Simulation summary

DFT (r2SCAN) predicts that the amorphous ZrO₂–largely disordered AlPb interface, interfacial oxygen 2 nm⁻² (remark: a learned potential made the glass) has a Φ_m of the separated electrode of 4.423 eV and a work of separation with slabs frozen at the interface geometry of 1.705 J/m². r2SCAN+rVV10 gives the Ag(111)–NaCl(110) interface (remark: this method failed a lab check: a work of adhesion's change between two substrates) a W_sep of 0.46 J/m², a work of adhesion (limited to the metal's work of cohesion) of 0.46 J/m² and a Young's contact angle of 129 degrees.